Calculated properties

## amorphous SiO₂ with a surface concentration of 1.4 free –OH sites/nm², etch step (*O)2SiF2 + HF(g) + HF(g) → (*O)SiF3 + *OH + HF(g) (HF breaking the Si-O back bond, with a second HF as the proton's relay; once the site has reacted with 1 HF), at the Si atom initially bonded to two F (1.58, 1.58 Å) and two O (1.59, 1.61 Å), 1.59 Å bond cleaved, 1.45 nm² surface cell
r²SCAN+rVV10 results
remark: this method missed its lab check on barriers; one patch of a glass that a learned potential made; one site of one small amorphous model; other bonds change too; the surface is metastable, as it has a lower form
activation barrier (from the adsorbed state): 1.17 eV
transition-state energy (relative to the separated reactants): 0.13 eV